Simulation summary

Task: estimate the r²SCAN+rVV10 result for orthorhombic Br3 Sb1 in Pnma, no. 62.
Answer: quadrupole coupling of ¹²¹Sb 8.99 mm/s